gaseous HfMeF2⁻, singlet, anion of: difluoro(methyl)hafnium | ωB97X-D3(BJ) | ZPE: 0.977 eV | max. harmonic vib. freq.: 3077 1/cm
gas-phase ligand exchange Cu(acac)2 + AlH(CH3)2 → CuH(acac) + Al(acac)(CH3)2, acac: acetylacetonate | ωB97M-V//ωB97X-D3(BJ) (remark: not checked against measurements) | transition-state enthalpy at 298 K (relative to the separated reactants, doublet path, step 2 of 2): -112.6 kJ/mol
ClF3 + F⁻ channel of DEA to gaseous ClF4 | ωB97M-V//ωB97X-D3(BJ) (remark: not checked against measurements) | minimum energy thermochemically required for the reaction at 0 K: -2.81 eV
H2 adsorbed on Ru(0001) precovered with 1.3 (EtCp) per nm², 1.59 nm² cell | r²SCAN+rVV10//rev-vdW-DF2 (remark: the same calculation in rev-vdW-DF2 missed its lab check on clean surfaces; an adsorbed state may be short-lived) | ΔE_ads (negative for stable adsorption): -0.66 eV
hafnium zirconium oxide HfZrO4 (Pc), O_{i}–H_{i} center, polar orthorhombic polymorph, Hf/Zr ordered in alternate (001) layers, net charge -3, local symmetry C1 | HSE06 at r²SCAN's lattice | smallest bond length r(H–Zr) at the defect centre (96-site cell, one-point Brillouin-zone sampling): 1.922 Å | ⟨d(O–Zr)⟩ (defect O, 2 neighbors, 96-site cell, 1 k-point): 2.060 Å
gaseous Mo(EtCp)(CO)(NO), name: carbonyl(ethylcyclopentadienyl)(nitrosyl)molybdenum | binary-encounter-Bethe (BEB) theory on Hartree-Fock orbitals with an ωB97M-V threshold (remark: not checked against measurements; its ionization threshold is unsure; Hartree-Fock's electronic state may differ from DFT's) | electron-impact ionization rate constant (Maxwellian EEDF, Te = 2 eV): 1.4e-15 m³/s | electron-impact ionization rate constant (Maxwellian EEDF, Te = 3 eV): 7.7e-15 m³/s | electron-impact ionization rate constant (Maxwellian EEDF, Te = 5 eV): 4e-14 m³/s | electron-impact ionization rate constant (Maxwellian EEDF, Te = 10 eV): 1.8e-13 m³/s
post-reactive complex for ZrCl4 + SiH2Cl2 → Zr(SiHCl2)Cl3 + HCl (silylation, gas phase), spin singlet | ωB97X-D3(BJ) | Zr–Cl distance (bond broken in the reaction): 2.79 Å | Mayer bond order (MBO) of the Zr–Cl bond cleaved during the reaction: 0.35 | H–Si distance (bond broken in the reaction): 2.84 Å | Mayer bond order (MBO) of the H–Si bond cleaved during the reaction: 0.00 | separation of the zirconium and silicon atoms between which the reaction forms a bond: 2.67 Å | Zr-Si MBO (bond formed on reaction): 0.76
(Sr, Zr)-codoped w-AlN with Sr on 4.17% and Zr on 4.17% of cation sites, zero external stress, random alloy modelled by one Al44Sr2Zr2N48 SQS, no domain walls | DFT-HSE06 (remark: not checked against measurements) | 33 component of the piezoelectric stress tensor e: 1.71 C/m2 | 31 component of the piezoelectric stress tensor e: -0.59 C/m2 | 15 component of the piezoelectric stress tensor e: -0.36 C/m2 | e31,f: -1.19 C/m2
the gas-phase dissociative ionization e⁻ + HfF4(OMe2) → HfF4⁺ + Me2O + 2 e⁻ | r²SCAN-D4//ωB97X-D3(BJ) (remark: not checked against measurements) | minimum energy thermochemically required for the reaction at 0 K: 14.61 eV
the gas-phase reaction SiCl3(CH2CH2CH3) + cyclo[OSiH2OSiH2] → SiCl2(CH2CH2CH3)(OSiH2OSiH2Cl), second reactant: a molecular model of a siloxane ring of two Si; surface modeled: silica | transition-state theory with Eckart tunneling on ωB97M-V//ωB97X-D3(BJ) (remark: not checked against measurements) | decadic logarithm of the reaction rate constant in cm³ per molecule per second at 100 °C in the high-pressure limit: -19.8 | decadic logarithm of the reaction rate constant in cm³ per molecule per second at 200 °C in the high-pressure limit: -18.9 | decadic logarithm of the reaction rate constant in cm³ per molecule per second at 300 °C in the high-pressure limit: -18.3 | decadic logarithm of the reaction rate constant in cm³ per molecule per second at 400 °C in the high-pressure limit: -17.8
titanium arsenide TiAs (P63/mmc), after r2SCAN structural relaxation | r²SCAN + SOC + Boltzmann transport with a constant mean free path (remark: the same calculation in r2SCAN missed its lab check) | weak-field ordinary Hall coefficient at 295 K with the magnetic field along the a axis: -1.78 ×10⁻¹⁰ m³/C | ordinary part of the weak-field Hall coefficient at 295 K for H//c (RH < 0 if electron-like): -3.00 ×10⁻¹⁰ m³/C | orientationally averaged weak-field ordinary Hall coefficient at 295 K: -2.18 ×10⁻¹⁰ m³/C
N-site-doped GaN (P63mc, [Ge]/([Ge]+[N]) = 2.78%, N_Ge = 1.2×10²¹ cm⁻³), neutral dopants in a periodic supercell, undoped r2SCAN lattice parameters, without SOC | DFT-r2SCAN (remark: not checked against measurements; the valence band edge is ill-defined) | calculated mean energy of the second-lowest minority-spin impurity band in the gap (above the valence band edge): 1.33 eV | calculated bottom of the second-lowest minority-spin impurity band in the gap (above the valence band edge): 1.20 eV | calculated top of the second-lowest minority-spin impurity band in the gap (above the valence band edge): 1.51 eV | filling of the second-lowest minority-spin impurity band in the gap: 13 % | share on Ge of the second-lowest minority-spin impurity band in the gap: 30 % | projection of the second-lowest minority-spin in-gap impurity band onto the atoms adjacent to Ge: 25 %
[In(NO3)(H2O)5]2+ in water, octahedral, singlet, ligand bound by 1 O; ligand, in any protonation state: nitrate | ωB97M-V/SMD//B3LYP-D4 with no outer waters | E_HOMO: -10.963 eV | lowest virtual orbital energy εL (possibly a diffuse state): -0.152 eV | Gibbs energy of solvation in a continuum solvent: -1092.8 kJ mol⁻¹ | molecular dipole moment referenced to the center of mass: 23.43 D
gas-phase dissociative electron attachment e⁻ + TeMe(SiH3) → Te(SiH3)⁻ + CH3 | B2GP-PLYP-D3(BJ)//ωB97X-D3(BJ) (remark: not checked against measurements) | minimum energy thermochemically required for the reaction at 0 K: -0.16 eV
nickel silicide Ni2Si (Pnma) | RPBE on rescaled r²SCAN geometries | formation energy from the elements: -0.5 eV atom⁻¹ [experiment: formation enthalpy -132 kJ/mol, or -0.455 eV/atom (anti-PbCl2 type, low-temperature form, 298 K)]
wurtzite AlN (P63mc), H_{i}–H_{i} center, global-minimum configuration found for each charge state | DFT-HSE06 (remark: the pair may not be bound; not checked against measurements) | trap level Et − Ev (2+/0): 2.30 eV | pressure coefficient of the energy separation from the VBM up to the (+2/0) level: -14 meV/GPa | rate of change with pressure of EC − ET for the (+2/0) level: 58 meV/GPa
ZrRe2 (P63/mmc), r2SCAN structure | DFT-PBEsol | average Fermi velocity: 3.68 ×10⁵ m/s
perovskite SrZrO3, stress-free, space group Pnma, pseudocubic axes a ≤ b ≤ c, single domain at 0 K and fixed strain | DFT (LDA) (remark: not checked against measurements) | large-signal permittivity along a over ±1 MV/cm: 35.1 | field-induced polarization along a at 1 MV/cm: 3.02 μC/cm² | energy stored per unit volume at 1 MV/cm in the a direction: 1.50 J/cm³
single Rh adatom at an A-type step on Rh(111) with 50% Sn in the edge row, at every other site | transition-state theory on RPBE with PBEsol's prefactor (remark: the same calculation in r2SCAN+rVV10 missed its lab check on barriers; the added element's arrangement is assumed) | Γ_hop per path for step descent at 25 °C: 0.45 s⁻¹ | Γ_hop per path for step descent at 100 °C: 160 s⁻¹ | Γ_hop per path for step descent at 250 °C: 140000 s⁻¹ | Γ_hop per path for step descent at 400 °C: 5.6e+06 s⁻¹
the gas-phase reaction Ir(thd)(cod) + H2 → IrH(cod) + Hthd, cod: 1,5-cyclooctadiene, thd: 2,2,6,6-tetramethyl-3,5-heptanedionato | transition-state theory on PBE0-D3(BJ)//ωB97M-V (remark: not checked against measurements; the saddle lies below the separated products; oxidative addition wasn't searched) | decadic logarithm of the rate per molecule (s⁻¹) at T = 200 °C with 100 Pa of the co-reactant: -8.3 | decadic logarithm of the rate per molecule (s⁻¹) at T = 300 °C with 100 Pa of the co-reactant: -4.8 | decadic logarithm of the rate per molecule (s⁻¹) at T = 400 °C with 100 Pa of the co-reactant: -3.3
(Zn, Zr) co-doped layered hexagonal GaN with 12.5% Zn and 12.5% Zr on the cation sites, layers held flat, σ = 0, single SQS configuration, Ga36Zn6Zr6N48 | DFT-PBEsol (remark: not checked against measurements) | energy above the wurtzite phase: 291.1 meV per formula unit
In2O3 in the amorphous phase, O atom (bonded to 4 In; 3.34 Å from the defect) at an O vacancy (charge 0; the missing O was bonded to 3 In; nearest metals In at 1.8 Å, In at 1.8 Å, In at 2.5 Å, In at 3.4 Å and In at 3.7 Å) | LAK on r²SCAN geometries (remark: such values missed their lab check; a learned potential made the glass) | electric quadrupole coupling constant C_Q of the O-17 nucleus: -1.71 MHz
amorphous In-Ga-Zn oxide (In:Ga:Zn = 2:1:3), Ga atom (bonded to 5 O at 1.86 to 2.33 Å), defect-free, quenched sample 1 | r²SCAN with semicore states (remark: such values missed their lab check; a learned potential made the glass) | ⁷¹Ga quadrupolar coupling constant C_Q: -18.3 MHz
the aqueous cleavage of the Nb-O bond of NbO(OH)2-ONbO(OH)2 (a cluster model of Nb2O5) by HF, 3 further explicit waters, etchant at 1 mol/L, a path on which the metal first binds the new group | ωB97M-V/C-PCM//B3LYP-D4 (remark: this method missed its lab check; the change with temperature is unreliable; a lower path may exist; the metal has fewer neighbors than in many solids, so may react far more easily than its film; the metal may hold too few waters; ωB97M-V's barriers on metals are below measured ones; forms with a further bridge, which can be much lower, were left out) | log10 of the Eyring rate constant per bond (s⁻¹) at 80 °C and 1 M etchant: -0.4
interstitial H near the a-SiO2/a-InGaZnO4 interface in structure model 2, 4.0 Å deep in the amorphous SiO2 measured from interface #2, number of bonds: 1 to O for charge +1 e, 1 to Si for charge -1 e | DFT-HSE06 (remark: one site in one model; one charge is only metastable; its depth differs with its charge; this method missed its lab check; includes rebonding) | offset ΔQ of the potential energy minima in the configuration coordinate diagram, +1/-1: 11.4 amu^½ Å
In-Ga-O in the amorphous phase (In:Ga at. ratio 1:2), O atom (bonded to 2 In and 2 Ga; 2.32 Å from the defect) at an O vacancy (charge 0; the missing O was bonded to 1 In and 2 Ga; nearest metals Ga at 1.4 Å, Ga at 2.0 Å, In at 2.1 Å, Ga at 3.4 Å and Ga at 3.4 Å) | DFT-r2SCAN (remark: not checked against measurements; a learned potential made the glass; with the core hole its sign may differ) | O 1s BE shift (initial state only) vs. mean O BE of the defect-free film: -0.27 eV | initial-state ΔBE(O 1s) vs. the same atom without the defect: 0.13 eV
gas-phase reaction Pb(OtBu)4 → Pb(OtBu)3 + OtBu | a collision-limit estimate on ωB97M(2)//PBE0-D3(BJ) (remark: not checked against measurements) | upper-bound log10 k(p→∞) at 200 °C, with k in s⁻¹: -3.5 | upper-bound log10 k(p→∞) at 300 °C, with k in s⁻¹: 0.8 | upper-bound log10 k(p→∞) at 400 °C, with k in s⁻¹: 3.9
ZrCl2⁺ + I + 2e⁻ channel in electron ionization of gaseous ZrCl2I | r²SCAN-D4//ωB97X-D3(BJ) (remark: not checked against measurements) | minimum energy thermochemically required for the reaction at 0 K: 11.00 eV
the gas-phase dissociation BMe3(AsH3)⁺ → BMe3 + AsH3⁺ | ωB97M-V//ωB97X-D3(BJ) (remark: not checked against measurements) | reaction energy for dissociation at 0 K: 0.74 eV
tantalum nitride TaN (P-6m2), WC prototype, fully relaxed shear in the (10-10)[0001] slip system | DFT-PBEsol | Cauchy shear stress τ under 1.4% shear deformation: 3.56 GPa | Cauchy shear stress τ under 3.5% shear deformation: 8.82 GPa | Cauchy shear stress τ under 7% shear deformation: 17.0 GPa | Cauchy shear stress τ under 10.5% shear deformation: 23.6 GPa | Cauchy shear stress τ under 12.2% shear deformation: 25.8 GPa | Cauchy shear stress τ under 14% shear deformation: 26.9 GPa
gaseous Hf(NMe2)(OH)2, name: (dimethylamido)dihydroxohafnium | PBE0-D3(BJ)//ωB97X-D3(BJ) (remark: not checked against measurements) | VIE: 6.18 eV | adiabatic ionization potential: 5.97 eV | VEA: 0.17 eV | EA (adiabatic): 0.32 eV | anion VDE: 0.74 eV
gas-phase dissociative electron attachment e⁻ + GeMe3(NSi2H6) → GeMe2(NSi2H6) + CH3⁻ | B2GP-PLYP-D3(BJ)//ωB97X-D3(BJ) (remark: not checked against measurements) | minimum energy thermochemically required for the reaction at 0 K: 3.43 eV